DFT results

[PET-OMat-S (machine-learned potential)] ordered Ba₀.₅Sr₀.₅RuRh₂In₄ (P2/m): average volume per atom = 22 Å³/atom
[hybrid DFT (HSE06)] Au₅Cu₃ (P4/mmm): wavenumber of the lowest-lying optical phonon at the Brillouin zone centre (negative if imaginary) = 33.85 cm^-1
[hybrid DFT (HSE06)] FeSbTe (P2₁/c), under uniaxial strain of +1.5% in the [100] direction: calculated bandgap = 0.8 eV
[DFT-PBEsol] MgHgSe2 (I-42d): average volume per atom = 27 Å³/atom
[vdW-DF-C09] TiPtSe₄ (P2/m): electronic DOS in a window of about ±0.2 eV centered on the Fermi energy = 0.237 states/eV per atom
[DFT-PBEsol] ordered In₀.₆₂₅Ga₀.₃₇₅P₀.₅As₀.₅ (Cm): calculated bandgap = 0.2 eV
[DFT (LDA)] Al6MoO12 (R-3): calculated min. direct gap = 2.636 eV
[SevenNet-0 (machine-learned potential)] Bi₃Se₃O (P6₃/m) (remark: without LO-TO splitting): highest phonon wavenumber at q = 0 (without LO–TO splitting) = 303 cm^-1
[DFT (r2SCAN)] MoRu5 (Cmmm), +1% biaxial strain in the (001) plane: longest center-to-vertex distance in the Ru coordination polyhedron = 2.756 Å, strain perpendicular to the (001) plane = -1.073 %
[DFT (r2SCAN)] Pt₂PdFe₉ (P4/mmm): net magnetic moment μ = 2.3 Bohr magnetons per atom
[DFT-PBEsol] Na₂H₂Te (C2/c) (remark: doubtful): hole eff. mass (directional harmonic avg.) = 1.338 mₑ
[DFT (r2SCAN)] RuCu₄Ni₄ (I4/mmm): electronic DOS in a window of about ±0.2 eV centered on the Fermi energy = 0.794 states/eV per atom, electron spin polarization in an energy window around EF = -57.89 %, largest on-site spin moment = 1.616 μ_B
[DFT-PBEsol] Mo₂VCr₂N₅ (R3m) (remark: doubtful): electron spin polarization in an energy window around EF = 0.76 %, largest on-site spin moment = 2.468 μ_B
[DFT (r2SCAN)] FePdTi₂ (P4/mmm) (remark: doubtful: the run may have ended in a false, metastable or unconverged electronic or spin state): net magnetic moment μ = 0.0 Bohr magnetons per atom
[hybrid DFT (HSE06)] MgCoAu₂B (P4/mmm), cell parameters taken from MgCoCu₂B: net magnetic moment μ = 0.3 Bohr magnetons per atom
[DFT (r2SCAN)] PbZnOTe (P6₃mc): calculated min. direct gap = 2.168 eV
[mBEEF] MgIn2O4 (Cmce): calculated bandgap = 1.4 eV
[LAK] CaCu₂O₃ (Pmmn), under uniaxial strain of +3% in the [100] direction: electronic DOS in a window of about ±0.4 eV centered on the Fermi energy = 0.286 states/eV per atom
[hybrid DFT (HSE06)] B2 CoAl: electronic DOS in a window of about ±0.2 eV centered on the Fermi energy = 0.200 states/eV per atom, average Fermi velocity = 3.567 10⁵ m/s, polycrystalline shear modulus in the Voigt-Reuss-Hill approximation = 151.6 GPa, E_Hill = 364.7 GPa, C11 = 381.6 GPa, C12 = 116.4 GPa [observed: Young's modulus = 294 GPa (B2)]
[DFT (r2SCAN)] SrFe₂S₆ (P3̄1m): electronic DOS in a window of about ±0.2 eV centered on the Fermi energy = 0.669 states/eV per atom
[r2SCAN+D3(BJ)] HfTiVS6 (P3m1): net magnetic moment μ = 0.1 Bohr magnetons per atom
[rev-vdW-DF2] AgS₂TaO₇ (Cmcm), +0.8% (100) biaxial strain: average volume per atom = 14 Å³/atom
[DFT-PBEsol] Na3AuS2 (R32): ΔEf = -0.7 eV/atom
[DFT-PBEsol] MnMo₃Ga₄ (P4/mmm) (remark: not the ground state): ΔEf = 0.1 eV/atom